Calculated properties

single O vacancy in the near-interface region of an amorphous Al$_{2}$O$_{3}$/($\bar{2}$01)-oriented β-Ga$_{2}$O$_{3}$ structure, 6.0 Å into the β-Ga2O3 from interface 2, at a site bonded to 4 Ga / TASK (remark: one site in one model; the same calculation in HSE06 missed its lab check) / ε(+2/0) − E$_{VBM}$(β-Ga$_{2}$O$_{3}$) 2.72 eV
single O vacancy in the near-interface region of an amorphous SiO$_{2}$/($\bar{2}$01)-oriented β-Ga$_{2}$O$_{3}$ structure, distance to interface 1 = 1.4 Å, in a-SiO$_{2}$, Si coordination number 2 / TASK (remark: one site in one model; a metastable level in HSE06; not converged with the cell's size; the same calculation in HSE06 missed its lab check) / ε(+2/+1) − E$_{VBM}$(β-Ga$_{2}$O$_{3}$) 2.91 eV